[r2SCAN meta-GGA] tetragonal Pd6CuAs [I4/mmm, No. 139], (100)-oriented surface, 6.1 Å thick layer: surface energy σ = 1.39 J/m2
[TPSS] orthorhombic NaLiTe [Pnma, No. 62] (remark: doubtful: it includes the strain energy of another functional's geometry): E_f = -1.07 eV/atom
[r2SCAN meta-GGA] rhombohedral Na3InCl6 [R-3, No. 148], neutral interstitial sodium, 30-atom supercell: maximum host-atom displacement = 0.560 angstrom
[DFT (PBEsol)] rhombohedral Sc4RhAu2Ag [R-3m, No. 166], (11-20)-oriented surface, 7.1 Å thick layer: vacuum work function = 3.60 eV
[SevenNet-0 (machine-learned potential)] YAP (YAlO3), yttrium-site tin, 1/8 substitution: substitution energy = 6.33 eV
[r²SCAN-L] tetragonal Ba2GaNbO6 [P4/mmm, No. 123], neutral missing niobium atom, 40-atom supercell: net spin magnetic moment per cell = 5 μB, largest local spin magnetic moment μ_spin = 0.479 μB
[r2SCAN meta-GGA] trigonal La6Co2Pd [P-31m, No. 162], (11-20)-oriented surface, 7.0 Å thick layer: avg. NN distance rNN = 2.576 angstrom, separation of the film's two opposite outermost atomic planes = 5.148 angstrom, smallest interatomic separation = 2.296 angstrom
[r2SCAN meta-GGA] orthorhombic Ta3W3Mo2 [Amm2, No. 38], neutral missing molybdenum atom (next to 2 Mo, 4 Ta and 2 W), 32-atom supercell: avg. 1NN radial relaxation around the defect (+ outward, − inward) = -0.044 angstrom, maximum host-atom displacement = 0.072 angstrom